DFT results

Within TASK, EuCuSF in P4/nmm (+1% [001] uniaxial strain) is found to have a maximum atom-resolved spin moment of 6.592 μB.

YSc₄AlN₆ in P3m1 was studied in MACE-MPA-0 (machine-learned potential), where its elastic stiffness coefficient c44 equals 133.4 GPa, its Hill-averaged Poisson ratio equals 0.206, its longitudinal sound speed in the polycrystalline material equals 9.052 km/s, its polycrystalline shear wave velocity equals 5.507 km/s and its Θ_D (elastic) equals 802.0 K.

Within PET-MAD-S 1.6 (machine-learned potential), Pb₅GeSe₃S₃ in P4/mmm (remark: without LO-TO splitting) is found to have a highest phonon wavenumber at q = 0 (without LO–TO splitting) of 197 1/cm.

Sr₂Tl₂Se₅ in Ima2 was studied in DFT (PBEsol), where its theoretical bandgap equals 0.0 eV.

MgCu2SiS4 in I-42m was studied in DFT (LDA), where its Θ_D (elastic) equals 369.7 K.

TaMn2S6 in C2/m (no spin) was studied in r²SCAN+D3(BJ), where its volume per atom equals 17 Å3/atom.

BaCa₂MgSnSiO₈ in P3 was studied in DFT (PBEsol), where its formation enthalpy equals -2.7 eV/atom.

Within PET-MAD-S 1.6 (machine-learned potential), ScHfSn in P4/nmm (remark: without LO-TO splitting) is found to have a highest phonon wavenumber at q = 0 (without LO–TO splitting) of 188 1/cm.

C₄H₁₀F₄SnS₂ in P2₁/c was studied in HSE06+D3, where its average distance from the Sn site to its 4 nearest neighbors equals 1.962 Å.

NiO2 in P42/mnm was studied in SevenNet-0 (machine-learned potential) (remark: doubtful: it includes the strain energy of another functional's geometry), where its total energy with respect to the P3̄m1 structure equals 183.0 meV/atom.

BaPbNCl in Pmm2 (at 1.5 GPa) was studied in DFT (PBEsol), where its theoretical bandgap equals 0.0 eV.

HfVPt₂S₈ in P2/m was studied in rev-vdW-DF2, where its mass per unit volume equals 6.279 g/cm³, its mean nearest-neighbour distance equals 2.419 Å, its length of lattice vector a equals 7.972 Å, its lattice constant b equals 3.524 Å, its c equals 8.259 Å and its lattice parameter β (conventional cell) equals 93.27 °.